According to r²SCAN+rVV10, Ca5Hg3 (I4/mcm) has a net magnetic moment μ of 0.0 μB/atom.